First-principles data

vdW-DF-cx gives the O<sub>F</sub> defect (next to 1 Al) in Na<sub>2</sub>MgAlF<sub>7</sub> weberite (1 out of 28) (remark: doubtful: it includes the strain energy of another functional's geometry) a ΔE<sub>sub</sub> of 4.09 eV.

r2SCAN+SOC gives the Ca<sub>Nb</sub> defect in CuAu-type NbIr (1 out of 16) (remark: doubtful) a ΔE<sub>sub</sub> of 1.98 eV.